Computed values

Mg₂IrZn₂ in C2/c; r2SCAN+D3(BJ); density of states within about 0.2 eV of the Fermi energy 0.350 states/eV per atom
Fe₄ZnGa(1 1 0) slab in C2/m, 3.5 Å thick layer; DFT-PBEsol; density of states within about 0.2 eV of the Fermi energy 1.060 states/eV per atom; spin polarization near the Fermi level -54.13 %
MnFeB2 in Amm2; DFT-HSE06; density of states within about 0.2 eV of the Fermi energy 0.182 states/eV per atom; spin polarization near the Fermi level 0.31 %; largest single-site spin moment (m_max) 2.983 μ_B
VPt₈(1 1 0) slab in I4/mmm, 11.7 Å thick layer; DFT-r2SCAN; density of states within about 0.2 eV of the Fermi energy 1.036 states/eV per atom
Sc2ZnGa in Fm-3m, (110) surface, 9.3 Å film; DFT-r2SCAN; density of states within about 0.2 eV of the Fermi energy 0.812 states/eV per atom
YNi₄P₂(0 0 1) slab in P4₂/mnm, 3.6 Å thick layer; MVS; density of states within about 0.2 eV of the Fermi energy 0.871 states/eV per atom
Cr₃N₂ in R-3c; OFR2; density of states within about 0.2 eV of the Fermi energy 0.981 states/eV per atom
TiZn(1 0 1) slab in P4/mmm, 4.5 Å thick layer; DFT-r2SCAN; density of states within about 0.2 eV of the Fermi energy 1.560 states/eV per atom
BaPd₂Al₅(0 1 0) slab in Immm, 7.3 Å thick layer; DFT-PBEsol; density of states within about 0.2 eV of the Fermi energy 0.607 states/eV per atom
Mn₃Fe₄(1 1 0) slab in C2/m, 7.6 Å thick layer; DFT-PBEsol; density of states within about 0.2 eV of the Fermi energy 1.463 states/eV per atom; spin polarization near the Fermi level 27.36 %; largest single-site spin moment (m_max) 2.410 μ_B
Pt2AgGa2 in P4/mbm; DFT-HSE06; density of states within about 0.2 eV of the Fermi energy 0.170 states/eV per atom
α-Ti in P63/mmc, (10-11) surface, 19.8 Å film; HISS; density of states within about 0.2 eV of the Fermi energy 0.555 states/eV per atom
ZrAu₃(1 0 0) slab in Pmmn, 9.6 Å thick layer; HISS+SOC; density of states within about 0.2 eV of the Fermi energy 0.491 states/eV per atom
AlB2-type TiB₂(10-11) slab, 12.1 Å thick layer; DFT-PBEsol; density of states within about 0.2 eV of the Fermi energy 0.249 states/eV per atom
Ti₂Mo(0 0 1) slab in I4/mmm, 18.9 Å thick layer; DFT-HSE06; density of states within about 0.2 eV of the Fermi energy 1.122 states/eV per atom
Rh₅Pt₂(1 0 0) slab in I4/mmm, 6.7 Å thick layer; DFT-PBEsol; density of states within about 0.2 eV of the Fermi energy 1.744 states/eV per atom
Sr3CaZn2 in P4/mmm, (110) surface, 10.9 Å film; DFT-HSE06; density of states within about 0.2 eV of the Fermi energy 0.791 states/eV per atom
HfTi₃Cu₂ in P4mm; HISS; density of states within about 0.2 eV of the Fermi energy 0.321 states/eV per atom
TiWCu(1 0 0) slab in P4/nmm, 4.7 Å thick layer; DFT-PBEsol; density of states within about 0.2 eV of the Fermi energy 1.005 states/eV per atom
Co₃Pd₂Ni₃(11-20) slab in R3m, 5.1 Å thick layer; r2SCAN+rVV10; density of states within about 0.2 eV of the Fermi energy 0.762 states/eV per atom; spin polarization near the Fermi level -61.61 %; largest single-site spin moment (m_max) 2.140 μ_B
ScPtAl(0 0 1) slab in Pnma, 3.8 Å thick layer; DFT-PBEsol; density of states within about 0.2 eV of the Fermi energy 0.780 states/eV per atom
MgAg₂Cu(1 0 0) slab in I4/mmm, 8.0 Å thick layer; r2SCAN+D3(BJ); density of states within about 0.2 eV of the Fermi energy 0.320 states/eV per atom
AuBi in Fm-3m; DFT (LDA); density of states within about 0.2 eV of the Fermi energy 0.494 states/eV per atom; mean Fermi velocity ⟨vF⟩ 12.76 10⁵ m/s
La₂RhPtP₂(11-20) slab in P-6m2, 4.1 Å thick layer; r2SCAN+D3(BJ); density of states within about 0.2 eV of the Fermi energy 0.701 states/eV per atom